With HSE, we obtain for Sr3CaCuAgSb2 (Pm) (2 + 2 superlattice) an average distance between Cu and its 14 nearest neighbours of 3.604 angstrom and an average distance between Ag and its 14 nearest neighbours of 3.619 angstrom.